{"compound": "a-SiO2 slab carrying 1.4 free OH per nm² of surface", "system": "etch step (*O)3SiF + HF(g) + HF(g) → (*O)2SiF2 + *OH + HF(g) (HF breaking the Si-O back bond, with a second HF as the proton's relay), Si site with initial bond lengths Si-F 1.58 Å and Si-O 1.63, 1.63, 1.65 Å, breaking the 1.65 Å bond, 1.45 nm² cell", "method": "HSE06-D3(BJ)//r²SCAN+rVV10", "remark": "one patch of a glass that a learned potential made; one site of one small amorphous model; the surface is metastable, as it has a lower form", "calculated thin-slab energy gap before the reaction step, taking surface states into account [eV]": 6.94, "highest occupied orbital energy of the initial slab on the absolute vacuum scale [eV]": -8.98, "slab LUMO energy vs. vacuum before the reaction step [eV]": -2.03}
{"compound": "Si(111) with a single hydrogen atom chemisorbed on each first-layer silicon atom", "system": "etch step (*Si)3Si• + SF4(g) → (*Si)3SiF + SF3(g) (the dangling bond taking F from SF4), simulation cell of 1.15 nm²", "method": "HSE06-D3(BJ)//r²SCAN+rVV10", "remark": "a structure isn't fully relaxed; its k-points omit Γ, so the gap may be too wide", "calculated gap between the highest occupied and lowest unoccupied levels of the thin slab, surface states included, after the step and loss of any gaseous product [eV]": 1.84, "highest occupied orbital energy ε_HOMO of the slab relative to E_vac (post-step, any volatile product removed) [eV]": -5.50, "vacuum-referenced energy of the slab's lowest unoccupied state after reaction and desorption of any volatile product [eV]": -3.66}
{"compound": "a-Si3N4 (4.3 F nm⁻², 4.3 NH nm⁻²)", "system": "etch step (*N)SiF3 + H(g) → *N• + SiHF3(g) (H• breaking the last Si-N back bond, from the Si side; once the site has reacted with 2 HF), at a site with one Si that starts bonded to F at 1.57, F at 1.58, F at 1.58 and N at 1.67 Å, whose 1.67 Å bond breaks, 1.16 nm² cell", "method": "HSE06-D3(BJ)//r²SCAN+rVV10", "remark": "one patch of a glass that a learned potential made; one site of one small amorphous model; the surface is metastable, as it has a lower form", "calculated thin-slab energy gap before the reaction step, taking surface states into account [eV]": 5.08, "highest occupied orbital energy of the initial slab on the absolute vacuum scale [eV]": -6.86, "slab LUMO energy vs. vacuum before the reaction step [eV]": -1.79}